{"compound": "SrRuGe3", "space_group": "I4mm", "system": "Os substituting for Ru, 1 in 5", "method": "HSE", "remark": "doubtful: it includes the strain energy of another functional's geometry", "substitution energy [eV]": 0.67}
{"compound": "Ag2 Cd1 S2 Se2 Sn1", "space_group": "Fmm2, no. 42", "system": "O_S center, 1 in 8", "method": "TPSS", "remark": "doubtful: it includes the strain energy of another functional's geometry", "substitution energy [eV]": -0.55}